Computed values

Calculations on H4Pb (C2/c) (2 GPa) with evGW@r²SCAN yield a calculated Eg (direct) of 6.512 eV.
Calculations on N2NbTiZr (R3m) with r²SCAN yield a N(E) within ~0.2 eV of EF of 0.392 states/eV per atom.
Calculations on S2Se4Sn2Zr (Cm) (2 GPa) with HSE06+D3 yield a cell length a of 13.70 angstrom, a b-axis length of 3.711 angstrom, a c-axis length of 8.666 angstrom, a density ρ of 5.489 g/cc, a mean nearest-neighbor separation of 2.605 angstrom and a min. S–1NN distance of 2.537 angstrom.
Calculations on Al4Co5Cu (P4/mmm) (10 GPa) with CHGNet 0.3.0 (machine-learned potential) yield a volume of 11 Å3/atom.
Calculations on CTe2 (P42/mnm) with r²SCAN+D3(BJ) yield a volume of 36 Å3/atom.
With SG4, we obtain for B2Co (Pmmn) a N(E) within ~0.2 eV of EF of 0.668 states/eV per atom.
With r²SCAN+rVV10, we obtain for indium β-alumina (Al11InO17) a calculated Eg of 4.0 eV.
With vdW-DF2, we obtain for Al2S4Sr (I422) a volume of 25 Å3/atom.
Calculations on BiGd4O4Sb (P4/mmm) with r²SCAN yield a N(E) within ~0.2 eV of EF of 0.134 states/eV per atom, a spin polarisation of the electronic states near the Fermi level of -2.65 %, a Voigt–Reuss–Hill shear modulus of 34.71 GPa, a Hill Young's modulus EH of 89.99 GPa, an elastic modulus C11 of 134.8 GPa and an elastic modulus C12 of 70.53 GPa.
With r²SCAN, we obtain for Ag5Cl4F (I4/mmm) a volume of 21 Å3/atom.
With BEEF-vdW, we obtain for Pt5CuAl4 (P4/mmm) a volume of 15 Å3/atom.
Calculations on Pb4SSe4Sr (Immm) ((100)-plane biaxial strain: -2%) with HSE yield a calculated Eg (direct) of 1.203 eV, a strain energy of 7.601 meV per atom and an average in-plane normal stress (+ tensile, − compressive) of -2.103 GPa.
Calculations on NbPt3 (Pmmn) (+1% biaxial strain in the (100) plane) with DFT-LDA yield a N(E) within ~0.2 eV of EF of 0.607 states/eV per atom.
With HSE06+D3(BJ), we obtain for C2H3AuClN (P21/m) (remark: doubtful: it includes the strain energy of another functional's geometry) a formation energy from the elements of -0.1 eV/atom.
Calculations on NScZr2 (P63/mmc) with GGA-PBEsol yield a formation energy from the elements of -1.0 eV/atom.
With SevenNet-l3i5 (machine-learned potential), we obtain for Ca2NPPb (P4/mmm) an elastic modulus C44 of 16.48 GPa, a VRH Poisson's ratio of 0.287, an aggregate compressional wave velocity VP of 4.318 km s⁻¹, a polycrystalline transverse sound velocity of 2.362 km s⁻¹ and a Debye temperature (elastic) of 279.8 K.